First-principles data

compound & symmetry & system & theory & remark & result \\
\hline
monoclinic Ba₂ZrSnO₆ & C2/m, monoclinic & in the Pb₂ZrSnO₆ lattice & DFT-PBEsol & - & average nearest-neighbor distance ⟨dNN⟩ 2.229 angstrom; average distance from the Ba site to its 5 nearest neighbors 2.912 angstrom \\
tetragonal LiCaSb & P4/nmm, tetragonal & +3% biaxial strain parallel to (001), zero out-of-plane strain & DFT-PBEsol & - & average nearest-neighbor distance ⟨dNN⟩ 2.978 angstrom; minimum distance from Li to its nearest neighbors 2.874 angstrom; longest Li bond length in the first coordination shell 3.320 angstrom \\
HfTa2ZrSi4 & Pmm2 & +3% biaxial strain in the (001) plane, other dimensions held & DFT-r2SCAN & - & average nearest-neighbor distance ⟨dNN⟩ 2.775 angstrom; minimum distance from Hf to its nearest neighbors 2.880 angstrom; longest Hf bond length in the first coordination shell 3.132 angstrom \\
cubic Ti₃InN₄ & Pm3̄m, cubic & in the Hf₃InN₄ lattice & DFT-PBE & - & average nearest-neighbor distance ⟨dNN⟩ 2.305 angstrom; average distance from the Ti site to its 6 nearest neighbors 2.305 angstrom \\
tetragonal ordered Zr₀.₅Ti₀.₅O₂ & P4̄m2, tetragonal & in the GeTiO₄ lattice & DFT-PBEsol & - & average nearest-neighbor distance ⟨dNN⟩ 1.928 angstrom; average distance from the Zr site to its 4 nearest neighbors 1.968 angstrom \\
Mg₂SnBr₆ & - & 2D form, under an in-plane biaxial strain of -1.5% & DFT-PBE & - & average nearest-neighbor distance ⟨dNN⟩ 2.725 angstrom; thickness t measured between outermost atomic centres 3.360 angstrom; minimum distance from Br to its nearest neighbors 2.677 angstrom; longest Br bond length in the first coordination shell 2.988 angstrom \\
monoclinic Ru₃IrO₈ & P2/m, monoclinic & strained +1.5% in shear between [100] and [001] & DFT-PBE & - & average nearest-neighbor distance ⟨dNN⟩ 1.957 angstrom; minimum distance from Ir to its nearest neighbors 1.986 angstrom; longest Ir bond length in the first coordination shell 2.000 angstrom \\
monoclinic LaSc₂AlN₄ & P2/m, monoclinic & in the YSc₂AlN₄ lattice & DFT-PBE & - & average nearest-neighbor distance ⟨dNN⟩ 2.192 angstrom; average distance from the La site to its 6 nearest neighbors 2.386 angstrom \\
monoclinic IrRhPd₂ & C2/m, monoclinic & -3% uniaxial deformation along [001], cell otherwise fixed & DFT-PBEsol & - & average nearest-neighbor distance ⟨dNN⟩ 2.650 angstrom; minimum distance from Pd to its nearest neighbors 2.648 angstrom; longest Pd bond length in the first coordination shell 2.715 angstrom \\
rhombohedral ScZnInO₄ & R3m, rhombohedral & +2% biaxial strain parallel to (0001), zero out-of-plane strain & DFT-PBE & - & average nearest-neighbor distance ⟨dNN⟩ 2.082 angstrom; minimum distance from Zn to its nearest neighbors 2.013 angstrom; longest Zn bond length in the first coordination shell 2.099 angstrom \\
Ni3Hg2Ga & P4/mmm & on the lattice of Ni3Zn2Ga & DFT-PBE & - & average nearest-neighbor distance ⟨dNN⟩ 2.476 angstrom; average distance from the Hg site to its 14 nearest neighbors 2.744 angstrom \\
monoclinic Ag₂Ni₃Sn₂ & Cm, monoclinic & -4.5% biaxial strain parallel to (010), zero out-of-plane strain & DFT-PBEsol & - & average nearest-neighbor distance ⟨dNN⟩ 2.421 angstrom; minimum distance from Ag to its nearest neighbors 2.516 angstrom; longest Ag bond length in the first coordination shell 3.073 angstrom \\
trigonal Sc₂InN₃ & P3̄m1, trigonal & in the Sc₂GaN₃ lattice & DFT-PBEsol & - & average nearest-neighbor distance ⟨dNN⟩ 2.176 angstrom; average distance from the In site to its 6 nearest neighbors 2.236 angstrom \\
hexagonal Ta₄MnS₈ & P6₃/mmc, hexagonal & strained +4.5% in shear between [11̄00] and [112̄0] & DFT-PBEsol & not the ground state & average nearest-neighbor distance ⟨dNN⟩ 2.412 angstrom; minimum distance from S to its nearest neighbors 2.366 angstrom; longest S bond length in the first coordination shell 2.493 angstrom \\
monoclinic Ta₆MnCoC₈ & C2/m, monoclinic & +2% biaxial strain parallel to (100), zero out-of-plane strain & DFT-PBEsol & - & average nearest-neighbor distance ⟨dNN⟩ 1.894 angstrom; minimum distance from Co to its nearest neighbors 2.091 angstrom; longest Co bond length in the first coordination shell 2.091 angstrom \\
orthorhombic ordered RuCl₁.₅Br₁.₅ & Amm2, orthorhombic & +2.4% biaxial strain parallel to (001), zero out-of-plane strain & rVV10 & - & average nearest-neighbor distance ⟨dNN⟩ 2.459 angstrom; minimum distance from Ru to its nearest neighbors 2.417 angstrom; longest Ru bond length in the first coordination shell 2.529 angstrom \\
copper(II) oxide (CuO) & - & 2D form, -1.2% in-plane uniaxial strain perpendicular to the shortest lattice vector & DFT-PBEsol & - & average nearest-neighbor distance ⟨dNN⟩ 1.916 angstrom; thickness t measured between outermost atomic centres 0.527 angstrom; minimum distance from Cu to its nearest neighbors 1.916 angstrom; longest Cu bond length in the first coordination shell 1.941 angstrom; transverse in-plane strain ε_trans 0.711 % \\
monoclinic TaW₇ & C2/m, monoclinic & -2.25% biaxial strain parallel to (001), zero out-of-plane strain & DFT-PBEsol & - & average nearest-neighbor distance ⟨dNN⟩ 2.669 angstrom; minimum distance from W to its nearest neighbors 2.663 angstrom; longest W bond length in the first coordination shell 2.743 angstrom \\
wurtzite CuI & P63mc & +3% uniaxial strain along [0001], other dimensions held & DFT-PBE & - & average nearest-neighbor distance ⟨dNN⟩ 2.656 angstrom; minimum distance from I to its nearest neighbors 2.656 angstrom; longest I bond length in the first coordination shell 2.674 angstrom \\
TiWO5 & Amm2 & +2.4% biaxial strain in the (001) plane, other dimensions held & DFT-r2SCAN & - & average nearest-neighbor distance ⟨dNN⟩ 1.910 angstrom; minimum distance from O to its nearest neighbors 1.814 angstrom; longest O bond length in the first coordination shell 2.035 angstrom \\
trigonal PbSi₂ & P3m1, trigonal & in the SnSi₂ lattice & DFT-PBEsol & - & average nearest-neighbor distance ⟨dNN⟩ 2.437 angstrom; average distance from the Pb site to its 4 nearest neighbors 2.715 angstrom \\
rhombohedral GaAl₂B₂N₅ & R3m, rhombohedral & in the InAl₂B₂N₅ lattice & DFT-PBEsol & - & average nearest-neighbor distance ⟨dNN⟩ 1.738 angstrom; average distance from the Ga site to its 4 nearest neighbors 1.938 angstrom \\
HfIr3 & Pm-3m & - & DFT-r2SCAN & doubtful & average nearest-neighbor distance ⟨dNN⟩ 2.788 angstrom \\
MgGeI₄ & - & 2D form & DFT-PBEsol & - & average nearest-neighbor distance ⟨dNN⟩ 2.925 angstrom; thickness t measured between outermost atomic centres 3.418 angstrom; length of lattice vector a 4.164 angstrom; lattice constant b 7.241 angstrom; average distance from the Mg site to its 6 nearest neighbors 2.916 angstrom \\
TiReS2Se2 & P3m1 & on the lattice of SnReS2Se2 & rev-vdW-DF2 & - & average nearest-neighbor distance ⟨dNN⟩ 2.497 angstrom; average distance from the Ti site to its 6 nearest neighbors 2.540 angstrom \\
WAsBr & - & 2D form, under an in-plane biaxial strain of +1% & DFT-PBEsol & - & average nearest-neighbor distance ⟨dNN⟩ 2.583 angstrom; thickness t measured between outermost atomic centres 3.919 angstrom; minimum distance from W to its nearest neighbors 2.560 angstrom; longest W bond length in the first coordination shell 3.128 angstrom \\
Nb₃Se₄S₂ & - & 2D form & DFT-PBEsol & - & average nearest-neighbor distance ⟨dNN⟩ 2.511 angstrom; thickness t measured between outermost atomic centres 3.378 angstrom; length of lattice vector a 5.860 angstrom; lattice constant b 10.15 angstrom; average distance from the Nb site to its 6 nearest neighbors 2.544 angstrom \\
TiCoAl2 & Fm-3m & on the lattice of FeCoAl2 & DFT-PBE & - & average nearest-neighbor distance ⟨dNN⟩ 2.476 angstrom; average distance from the Ti site to its 8 nearest neighbors 2.476 angstrom \\
rhombohedral ordered Cd₀.₂₅Zn₀.₇₅O & R3m, rhombohedral & +1.5% biaxial strain parallel to (0001), zero out-of-plane strain & DFT-PBEsol & - & average nearest-neighbor distance ⟨dNN⟩ 2.001 angstrom; minimum distance from O to its nearest neighbors 1.955 angstrom; longest O bond length in the first coordination shell 2.218 angstrom \\
ZnSiN2 & P3m1 & +1% uniaxial strain along [0001], other dimensions held & DFT-PBEsol & - & average nearest-neighbor distance ⟨dNN⟩ 1.785 angstrom; minimum distance from Si to its nearest neighbors 1.658 angstrom; longest Si bond length in the first coordination shell 1.658 angstrom \\
monoclinic WMo₃S₅Se₃ & Pm, monoclinic & strained +6.75% in shear between [010] and [001] & PBE+D3(BJ) & - & average nearest-neighbor distance ⟨dNN⟩ 2.428 angstrom; minimum distance from Mo to its nearest neighbors 2.394 angstrom; longest Mo bond length in the first coordination shell 2.529 angstrom \\
hexagonal La₂In & P6₃/mmc, hexagonal & in the Gd₂In lattice & DFT-PBEsol & - & average nearest-neighbor distance ⟨dNN⟩ 3.172 angstrom; mean distance between the La site and its first-shell neighbors 3.433 angstrom \\